{"formula": "Ba1 Pt2 Zn4", "sg": "I4/mmm", "xc": "HSE03", "lowest zone-center optical phonon frequency (negative if imaginary) [cm^-1]": 60.79}
{"formula": "Mo1 N6 Ti5", "sg": "P-62m", "xc": "optB88-vdW", "remark": "doubtful: it includes the strain energy of another functional's geometry", "enthalpy of formation [eV per atom]": -1.5}
{"formula": "Ca1 La1 Zn4", "sg": "Imm2", "xc": "r2SCAN meta-GGA", "V/N [Å³ per atom]": 22}
{"formula": "Bi1 K2 S4 Y1", "sg": "P2/m", "xc": "DFT (PBEsol)", "theoretical minimum direct band gap [eV]": 2.231}